Formula & System & Theory & Remark & Result \\
\hline
tellurium-doped tetragonal-phase ZrO2 (P42/nmc), doping level 3.12% of cation sites & stress-free, Zr31TeO64 SQS supercell, one configuration & DFT (PBEsol) & not checked against measurements & shortest pseudocubic lattice parameter 5.078 angstrom; intermediate pseudo-cubic cell parameter 5.078 angstrom; pseudocubic long-axis length 5.185 angstrom \\
Si(100)-(2×1) slab with one OH at the same end of every dimer in a row and one H at the opposite end & reacted AlMe3 (split into C2H7AlO (with OH from the slab, on O) and CH3 (on Si)), adsorption density 0.85 nm⁻² & r²SCAN on r²SCAN+rVV10 geometries & other products may be lower & ΔE_vac relative to the adsorbate-free surface 0.17 eV \\
H/Ru(0001) (1 ML, fcc hollow) & reacted CF3COOH (turned into C2H2F3O2 (with H from the slab, on Ru)), adsorption density 0.99 nm⁻² & r²SCAN on r²SCAN+rVV10 geometries & other products may be lower & work function of the adsorbate-covered surface 5.14 eV \\
amorphous indium gallium oxide with an atomic In:Ga ratio of 2:1 & Ga atom (bonded to 5 O; 3.88 Å from the defect) at an O vacancy holding two H (charge 0; as two H on metals; the missing O was bonded to 4 In; nearest metals In at 2.1 Å, In at 2.2 Å, In at 2.6 Å, In at 2.6 Å and In at 3.5 Å) & r2SCAN meta-GGA & not checked against measurements; a learned potential made the glass; with the core hole its sign may differ & Ga 1s XPS binding energy shift (initial-state approximation) referenced to the mean of all Ga sites in the defect-free film -0.16 eV; initial-state chemical shift of the Ga 1s XPS binding energy from the same atom's defect-free value 0.04 eV \\
gaseous IrH(CO) & name: carbonylhydridoiridium & binary-encounter-Bethe (BEB) theory on Hartree-Fock orbitals with an ωB97M-V threshold & not checked against measurements; Hartree-Fock's electronic state may differ from DFT's & maximum total electron ionization cross section σ_max 9.80 Å²; peak position of the electron-impact ionization cross section 76 eV \\
rutile TiO2 with 1 Al for Ti and 1 Ta for Ti in 8 formula units & lowest arrangement found, (001) film at +2% biaxial strain, space group Cm, the ideal rutile cell's axes a ≤ b & r²SCAN+rVV10 & not checked against measurements; undoped rutile TiO2 comes out much too soft; includes local shifts around the defects & average a-axis polar displacement of titanium atoms 0.027 angstrom; avg. Ti polar shift ∥ b 0.027 angstrom; site-averaged Ti polar displacement δ_c 0.030 angstrom \\
low-density a-InGaZnO4 (ρ = 5.53 g/cm³) & O atom (bonded to 1 In and 3 Zn; 2.81 Å from the defect) at interstitial H (charge -1; as a hydroxyl; nearest metals Zn at 2.3 Å, Zn at 2.4 Å, Ga at 3.0 Å, In at 3.0 Å and Zn at 3.0 Å) & HSE06 on r²SCAN geometries & such values missed their lab check; a learned potential made the glass; metals trap two of the electrons, and in HSE06 such forms are almost never as stable as charge +1; includes a lasting rearrangement of the glass; the sign means little, as η is near 1 & ¹⁷O C_Q 3.76 MHz \\
non-crystalline TiO2 with 4.1 surface OH groups per square nanometer & reaction O-H* + Ru(EtCp)2 → O-Ru(EtCp)* + EtCpH (Ru(EtCp)2 = bis(ethylcyclopentadienyl)ruthenium) at a full inhibitor layer of butanethiol (bound by BuSH + OH* → C4H9S* + H2O; 2.7 per nm²), less one molecule per cell,, supercell area 1.46 nm², p_gas = 10 Pa & transition-state theory on r²SCAN+rVV10 & not checked against measurements; one patch of a glass that a learned potential made; with estimated vibrations & log10 of net reaction events per site per second at 150 °C, disregarding competing reactions -18.0; log10 of net reaction events per site per second at 250 °C, disregarding competing reactions -14.9; log10 of net reaction events per site per second at 350 °C, disregarding competing reactions -12.7 \\